compound & case & method & remark & result \\
\hline
the product complex of the gas-phase reaction Si(OCH3)3(CH2CH2CH3) + Si(NH2)4 → Si(NH2)3(NHSi(OCH3)2(CH2CH2CH3)) + CH3OH & singlet; second reactant: a molecular model of an amino group; surface modeled: silicon nitride & ωB97X-D3(BJ) & - & distance between the H and O atoms that become bonded in the reaction 0.98 angstrom; H-O MBO (bond formed on reaction) 0.94 \\
gas-phase reaction CH3CH2OH + cyclo[OSiH2OSiH2] → CH3CH2OSiH2OSiH2OH & second reactant: a molecular model of a siloxane ring of two Si; surface modeled: silica & ωB97X-D3(BJ) & - & d(H–O) of the broken bond in the product 2.31 angstrom; Mayer bond order between the formerly bonded H and O atoms in the product 0.03; distance between the newly bonded H and O atoms in the product 0.97 angstrom; H–O Mayer bond order in the product (new bond) 0.92; distance between the newly bonded Si and O atoms in the product 1.65 angstrom; Si–O Mayer bond order in the product (new bond) 1.11 \\
gas-phase reaction CH3CH2OH + Si(OCH3)(OSiH3)3 → Si(OH)(OSiH3)3 + CH3CH2OCH3 & second reactant: a molecular model of a methoxy group; surface modeled: silica & ωB97X-D3(BJ) & - & r(H–O) for the bond formed in the first product 0.96 angstrom; Mayer bond order (MBO) of the newly formed H–O bond in the first product 0.93; interatomic distance R(C-O) of the newly created bond in the second product 1.41 angstrom; Mayer's bond order for the new carbon-oxygen bond in the second-listed product 0.94; Hirshfeld charge of the reaction-site C atom in the second product -0.04 e \\
reactant complex of the gas-phase protolysis Ni(acac)2 + CH3OH → Ni(CH3O)(acac) + Hacac & triplet; Hacac: acetylacetone (enol), acac: acetylacetonate & ωB97X-V & - & distance between the H and O atoms that become bonded in the reaction 2.18 angstrom; H-O MBO (bond formed on reaction) 0.02 \\
transition state of the gas-phase reaction Al(CH3CH(CH3)O)(CH3)2 + SiH(OSiH3)3 → Al(Si(OSiH3)3)(CH3)2 + CH3CH(CH3)OH & singlet path, step 1 of 2; second reactant: a molecular model of a hydride; surface modeled: silica & ωB97X-D3(BJ) & another of the model's groups binds in the highest saddle, which may lie too low & distance between the H and O atoms that become bonded in the reaction 1.14 angstrom; H-O MBO (bond formed on reaction) 0.51 \\
product complex of the gas-phase reaction Hf(CH3O)3Cp + HOSiH2OSiH2OH → Hf(OSiH2OSiH2OH)(CH3O)2Cp + CH3OH & singlet; second reactant: a molecular model of a pair of neighbouring silanols; surface modeled: silica & ωB97X-D3(BJ) & - & distance between the H and O atoms that become bonded in the reaction 0.97 angstrom; H-O MBO (bond formed on reaction) 0.93 \\
transition state for the gas-phase addition reaction MoO$_{2}$I$_{2}$ + CH$_{3}$OH → MoO(CH$_{3}$O)(OH)I$_{2}$ & singlet reaction channel & ωB97X-D3(BJ) & - & H···O separation in the bond undergoing cleavage 1.25 angstrom; bond order (Mayer) of the H–O bond undergoing cleavage 0.37; length of the forming Mo–O bond 2.10 angstrom; Mo–O Mayer bond order (forming bond) 0.57; length of the forming H–O bond 1.17 angstrom; H–O Mayer bond order (forming bond) 0.53 \\
the gas-phase reaction MoOF4 + SiH3OH → Mo(OSiH3)(OH)F4 & second reactant: a molecular model of a lone silanol, in its smallest model; surface modeled: silica & ωB97X-D3(BJ) & - & d(H–O) of the broken bond in the product 4.12 angstrom; Mayer bond order between the formerly bonded H and O atoms in the product 0.00; distance between the newly bonded Mo and O atoms in the product 1.81 angstrom; Mo–O Mayer bond order in the product (new bond) 1.10; distance between the newly bonded H and O atoms in the product 0.97 angstrom; H–O Mayer bond order in the product (new bond) 0.93 \\